## ZrS2 (P-3m1), -1% biaxial strain in the (0001) plane
LDA results
electron effective mass m*: 0.49 m_e

## Zr<sub>2</sub>HfSiO<sub>8</sub> (C2/m), under uniaxial strain of -3% in the [100] direction, other dimensions fixed
GGA-PBEsol results
electron effective mass m*: 0.66 m_e